Calculated properties

According to DFT (PBEsol), LaPd6Pb (P4/mmm) has an elastic stiffness coefficient c33 of 197.1 GPa, an elastic stiffness coefficient c44 of 64.01 GPa, a VRH Poisson's ratio of 0.338, a polycrystalline longitudinal elastic wave velocity vl of 4.219 km/s, an isotropic aggregate VS of 2.086 km/s and a Debye temperature from elastic wave velocities of 270.0 K.

At the DFT (r2SCAN) level, LaSeO (Cmce) shows a density ρ of 6.177 g/cm3, an average nearest-neighbor distance ⟨dNN⟩ of 2.399 Å, an a of 13.60 Å, a b-axis length of 6.084 Å, a lattice parameter c of 6.078 Å and an avg. 1NN shell distance (Se site) of 2.387 Å.

At the DFT (r2SCAN) level, Li3MgRh4Zn4 (Cm) shows an average volume per atom of 13.4 Å³ per atom.

At the hybrid DFT (HSE06) level, BaSrY2O5 (P-1) (ordered, space group P-1, 0% unlike pairs) shows an energy relative to the Cm ordering of -3.159 meV per atom.

According to DFT (PBEsol), ordered NaSbTe0.5Se1.5 (P1) has an average volume per atom of 27.6 Å³ per atom.

According to hybrid DFT (HSE06), AuInS2 (I-42d) has a theoretical band gap Eg of 0.33 eV.

At the PBEsol+DMFT level, Mn3Sn (P63/mmc) (at 6 GPa) shows a max. long-lived d moment (PM state) of 1.876 μ_B and a max. d-shell μ_inst of 2.594 μ_B.

At the EV93 level, KLiZnTe2 (I-4m2) shows a theoretical Eg^dir of 2.153 eV.